Computed values

## LaInSe₂ (Pm, #6)
PBEsol results
heat of formation: -1.4 eV/atom